According to DFT-PBEsol, Al4GaInN6 in Cm, No. 8 (remark: doubtful) has a reciprocal of the direction-averaged inverse hole effective mass of 0.871 m₀.
According to revTPSS, a freestanding sheet of As (+1% uniaxial strain in its plane, at right angles to a shortest lattice vector) has a reciprocal of the direction-averaged inverse hole effective mass of 0.121 m₀, a total energy per atom referenced to zero strain of 0.142 meV per atom and a uniaxial stress (tension positive) of 0.120 N/m.
According to rev-vdW-DF2, ScHO2 in Cmc21, No. 36 (at 2 GPa) (remark: doubtful) has a reciprocal of the direction-averaged inverse hole effective mass of 1.104 m₀.
At the BLYP level, AlGa3In2N6 in Cm, No. 8 (-0.75% biaxial strain in the (100) plane) (remark: doubtful) shows a reciprocal of the direction-averaged inverse hole effective mass of 0.403 m₀.
At the DFT-PBE level, SnTi2PbO6 in P4/mmm, No. 123 (at 1.5 GPa) shows a reciprocal of the direction-averaged inverse hole effective mass of 0.412 m₀.
At the DFT-PBE level, SbInS2Te in Imm2, No. 44 (remark: doubtful: the gap is so narrow that the bands may be inverted) shows a reciprocal of the direction-averaged inverse hole effective mass of 0.693 m₀.
At the vdW-DF2 level, NbScO4 in P-4m2, No. 115 shows a reciprocal of the direction-averaged inverse hole effective mass of 1.345 m₀.
According to DFT-PBEsol, a freestanding sheet of Sc2SeTe2 (-1.2% uniaxial strain in its plane, at right angles to a shortest lattice vector) has a reciprocal of the direction-averaged inverse hole effective mass of 0.164 m₀, a total energy per atom referenced to zero strain of 0.952 meV per atom and a uniaxial stress (tension positive) of -0.870 N/m.
At the PBE+D3(BJ) level, ordered InSe0.25S0.75 in P3m1, No. 156 shows a reciprocal of the direction-averaged inverse hole effective mass of 0.227 m₀, a Voigt–Reuss–Hill shear modulus of 15.70 GPa, an E_Hill of 39.95 GPa, a C11 of 70.32 GPa and a C12 of 23.58 GPa.
At the DFT-PBE level, Hf2SrPbO6 in I-42m, No. 121 (remark: doubtful) shows a reciprocal of the direction-averaged inverse hole effective mass of 2.036 m₀.
At the DFT-PBEsol level, cubic CsGeBr3 shows a reciprocal of the direction-averaged inverse hole effective mass of 0.031 m₀.
At the GLLB-SC level, Hf3Si3N8 in C2, No. 5 (remark: doubtful) shows a reciprocal of the direction-averaged inverse hole effective mass of 3.108 m₀.
At the DFT-PBEsol level, ordered Si0.5Ge2.5N4 in Pm, No. 6 (-1.5% uniaxial strain along [010], other dimensions held) (remark: doubtful) shows a reciprocal of the direction-averaged inverse hole effective mass of 3.314 m₀ and a total energy per atom referenced to zero strain of 3.877 meV per atom.
At the rev-vdW-DF2 level, a freestanding sheet of GeS shows a reciprocal of the direction-averaged inverse hole effective mass of 0.328 m₀.
At the r2SCAN+D3(BJ) level, phenacite-type Ge3N4 (remark: doubtful) shows a reciprocal of the direction-averaged inverse hole effective mass of 6.154 m₀.
According to DFT-PBEsol, ordered Mg0.2Zn0.8O in R3m, No. 160 (+2% biaxial strain in the (10-10) plane) has a reciprocal of the direction-averaged inverse hole effective mass of 0.499 m₀, a total energy per atom referenced to zero strain of 5.290 meV per atom and a mean in-plane normal stress in the tension-positive convention of 3.697 GPa.
At the PBE+D4 level, AlGa2InSe4 in P3m1, No. 156 (-2% biaxial strain in the (0001) plane) shows a reciprocal of the direction-averaged inverse hole effective mass of 0.439 m₀.
According to PBE+D3(BJ), ordered In0.75Ga0.25Se in P3m1, No. 156 (+0.75% uniaxial strain along [1-100]) (remark: doubtful: the gap is so narrow that the bands may be inverted) has a reciprocal of the direction-averaged inverse hole effective mass of 0.107 m₀.
At the PBE+U level, Li2TaVO6 in R-3 shows a reciprocal of the direction-averaged inverse hole effective mass of 1.874 m₀.
At the DFT-PBEsol level, AgBiSeTe in R3m (+2.4% biaxial strain in the (11-20) plane, other dimensions held) shows a reciprocal of the direction-averaged inverse hole effective mass of 0.273 m₀, a total energy per atom referenced to zero strain of 6.947 meV per atom and a mean in-plane normal stress in the tension-positive convention of 1.552 GPa.
At the DFT-PBEsol level, BAl2As2Sb in Imm2, No. 44 shows a reciprocal of the direction-averaged inverse hole effective mass of 0.206 m₀, a Voigt–Reuss–Hill shear modulus of 47.63 GPa and an E_Hill of 119.2 GPa.
At the MS2 level, InAl2GaPAs3 in Pm (+1.5% biaxial strain in the (001) plane) (remark: doubtful) shows a reciprocal of the direction-averaged inverse hole effective mass of 0.213 m₀.
At the revPBE level, HgCd2BeS4 in Pm, No. 6 shows a reciprocal of the direction-averaged inverse hole effective mass of 0.358 m₀.
At the DFT-PBEsol level, GeSi2N4 in Pm, No. 6 (at 4.5 GPa) shows a reciprocal of the direction-averaged inverse hole effective mass of 1.145 m₀.